Calculated properties

Crystal & Symmetry & Case & Theory & Strain energy E$_s$ [meV per atom] & Average in-plane stress (tensile positive) [GPa] \\
\hline
MgZn5S4Te2 & P3m1 & +4.5% biaxial strain in the (0001) plane & PET-OMAD-S (machine-learned potential) & 29.57 & 4.345 \\